Computed values

bare Si0.5Ge0.5(100) in the p(2×2) buckled-dimer reconstruction, N atom (bonded to 2 H and C, and to Si of the surface) of intact adsorbed aniline, coverage 0.82 × 10¹⁴ cm⁻² / r2SCAN+rVV10 (remark: one random arrangement of the alloy) / r(N-H) 1.02 Å / r(N-C) 1.46 Å / bond length between adsorbate N and surface Si 1.98 Å / height relative to the topmost heavy atom of the surface before adsorption 1.1 Å
hydroxyl-terminated bixbyite In2O3(111) with 3.4 bridging OH groups per square nanometer, N atom (in NH2; bonded to 2 H, and to 2 In of the surface) of the adsorbed product of the step OH* + NH3 → NH2* + H2O, coverage 0.56 × 10¹⁴ cm⁻² / r2SCAN+rVV10 (remark: the product may have lower forms) / r(N-H) 1.02 Å / smallest r(N–In) to a substrate atom 2.29 Å / maximum N–In bond distance to the substrate 2.31 Å / height relative to the topmost heavy atom of the surface before adsorption 0.2 Å
bare Cu(111), N atom (bonded to 2 H and Si, and to Cu of the surface) of intact adsorbed SiMe3(NH2), coverage 1.14 per nm² / r2SCAN+rVV10 / r(N-H) 1.02 Å / r(N-Si) 1.79 Å / bond length between adsorbate N and surface Cu 2.12 Å / height relative to the topmost heavy atom of the surface before adsorption 2.3 Å
(0001)-oriented β-Si3N4 with surface concentrations of 6.0 × 10¹⁴ NH2/cm² and 6.0 × 10¹⁴ NH/cm², N atom (in BClH3N2; bonded to 2 H and N; donating an H bond to N) of the adsorbed product of the step N-BCl2* + N2H4 → N-BCl(NHNH2)* + HCl (earlier: BCl3 binds at N-H and loses Cl as HCl), coverage 0.67 × 10¹⁴ cm⁻² / r2SCAN+rVV10 (remark: the product may have lower forms) / r(N-H) 1.02 Å / N–N bond length 1.42 Å / H···N distance of the donated hydrogen bond 2.31 Å / height relative to the topmost heavy atom of the surface before adsorption 2.0 Å
bare (111)-oriented iridium surface, N atom (bonded to H and 2 C, and to Ir of the surface) of intact adsorbed HNEtMe, coverage 0.98 × 10¹⁴ cm⁻² / r2SCAN+rVV10 / r(N-H) 1.02 Å / distance from N to its nearest bonded C neighbour 1.48 Å / length of the longest nitrogen–carbon bond 1.49 Å / bond length between adsorbate N and surface Ir 2.19 Å / height relative to the topmost heavy atom of the surface before adsorption 2.3 Å